Calculated properties

ordered Ga0.2Al0.8P (#119), +0.5% biaxial strain in the (001) plane
functional: HSE06
theoretical band gap: 2.27 eV